Calculated properties

| crystal | symmetry | functional | result |
|---|---|---|---|
| defect chalcopyrite ZnAl2Te4 | - | at 0 K, r²SCAN | max. clamped EO coefficient rij 3.84 pm/V; maximum clamped electro-optic figure of merit n³r 75.0 pm/V; largest clamped electro-optic figure of merit n³r/ε with ε along the field 7.78 pm/V |
| CaNbOF5 | I4mm | at 0 K, r²SCAN | max. clamped EO coefficient rij 5.20 pm/V; maximum n³r (clamped) 17.4 pm/V; maximum clamped electro-optic figure of merit n³r/ε (ε along the field) 3.39 pm/V |